Computed values

At the r2SCAN on r2SCAN+rVV10 geometries level, an unsupported (101) nanosheet comprising 6 cationic layers of orthorhombic Pca21-Hf₀.₅Zr₀.₅O₂ (polar axis c, Hf and Zr in alternate planes, bare) (remark: not checked against measurements; includes the effect of the field from its faces' net charge) shows a surface excess energy per unit area relative to the parent crystal, averaged over both sides of 1.864 J/m² and a relative energy ΔE referenced to monoclinic P21/c bulk of 768.2 meV per cation.
According to PBEsol on r2SCAN+rVV10 geometries, an antipolar Pbca HfO₂ (011) slab in vacuum (3 cation layers) (indexed on a 10.0 × 5.2 × 5.0 Å cell, bare) (remark: not checked against measurements; the film left that phase as it relaxed, and what it became depends on the search) has a surface excess energy per unit area relative to the parent crystal, averaged over both sides of 1.324 J/m², a relative energy ΔE referenced to monoclinic P21/c bulk of 1039.3 meV per cation and a magnitude of the vacuum-level offset between the two faces of 0.00 eV.
According to r2SCAN+rVV10, an unsupported (011) nanosheet comprising 8 cationic layers of orthorhombic Pca21-ZrO₂ (polar axis c, with 1 × (O replaced by 2 Cl) on each face per 38 Å² cell, faces named by its polarization as cut) (remark: not checked against measurements; the film left that phase as it relaxed, and what it became depends on the search) has a surface excess energy per unit area, averaged over the top and bottom surfaces and referenced to the crystal and free HCl and H₂O at 0 K of 0.752 J/m², an E − E_ref (ref.: bulk monoclinic P21/c with isolated HCl and H₂O at 0 K) of 256.8 meV per cation and a vacuum level step across the film (positive-polarization side minus negative-polarization side) of 0.00 eV.